DFT results

CaPbCu2As2F2 (Imma); r2SCAN+SOC (remark: doubtful: it includes the strain energy of another functional's geometry); energy relative to the composition-weighted average of CaCuAsF and PbCuAsF in their P4/nmm forms -4.593 meV per atom